Q: What does DFT-r2SCAN give for Cs4Au4Se2TeS [Imm2]?
A: The calculated band gap is 2.06 eV.

Q: What does DFT (LDA) give for Cs$_{2}$H$_{2}$FCl$_{3}$ [Fmm2, no. 42] (+2.4% strain along the [100] axis, no transverse cell relaxation)?
A: The calculated band gap is 4.70 eV.

Task: estimate the MS-PBEl result for ordered Ba$_{0.25}$Sr$_{0.75}$HN [Imm2, no. 44].
Answer: calculated band gap 1.63 eV

Task: estimate the HISS result for FeCu$_{4}$S$_{4}$ [I$\bar{4}$2m, no. 121].
Answer: calculated band gap 0.00 eV

Q: What does DFT-HSE06 give for BaPt$_{3}$Si$_{2}$ [P6/mmm, no. 191] (in the BaPt$_{3}$Ge$_{2}$ lattice)?
A: The calculated band gap is 0.00 eV.

Task: estimate the DFT-HSE06 result for Ba$_{2}$CdO$_{3}$ [Immm, no. 71] (in the Sr$_{2}$CdO$_{3}$ lattice).
Answer: calculated band gap 3.55 eV

Q: What does HSE06+D3 give for TiSHI [R3m, no. 160]?
A: The calculated band gap is 1.50 eV.

Q: What does DFT-HSE06 give for CaCrOSe [Pmn2$_{1}$, no. 31] (remark: doubtful: it relaxed to a cell whose proportions differ from the given one's by over 8%)?
A: The calculated band gap is 1.33 eV.

Task: estimate the LAK result for ordered Mg$_{0.2}$Zn$_{0.8}$Se$_{0.8}$Te$_{0.2}$ [Imm2, no. 44].
Answer: calculated band gap 2.09 eV

Q: What does DFT-PBEsol give for Sr4Ga2Al [R-3m]?
A: The calculated band gap is 0.00 eV.

Q: What does DFT-r2SCAN give for Ca$_{3}$PBr$_{3}$ [Pm$\bar{3}$m, no. 221] ([001] axis strained uniaxially by -1.5%)?
A: The calculated band gap is 1.96 eV.

Task: estimate the HISS+SOC result for TaNb$_{2}$C$_{2}$ [Immm, no. 71].
Answer: calculated band gap 0.00 eV